| Formula | Space group | Method | Remark | Enthalpy of formation [eV/atom] | lab value |
|---|---|---|---|---|---|
| Ga₇Pd₃ | #229 | r²SCAN | - | -0.4 | - |
| CoMnSrAs₂ | #119 | MACE-MPA-0 (machine-learned potential) | - | -0.6 | - |
| antiperovskite Lu3InN | Pm-3m | PET-OMat-S (machine-learned potential) | - | -1.0 | - |
| NbWGeSi3 | Amm2 | PET-OMAD-S (machine-learned potential) | - | -0.4 | - |
| Al2PSb | R-3m | MACE-MPA-0 (machine-learned potential) | - | -0.1 | - |
| Nb₂CaBaO₆ | #123 | PBEsol | - | -2.9 | - |
| PbSi₂S | #8 | r²SCAN+rVV10 | doubtful: it includes the strain energy of another functional's geometry | 0.1 | - |
| magnesium metasilicate (MgSiO₃) | #161 | r²SCAN | doubtful: it includes the strain energy of another functional's geometry | -2.9 | MgSiO3 (orthoenstatite, Pbca): formation enthalpy -1546.3 kJ/mol (298 K, calorimetry) |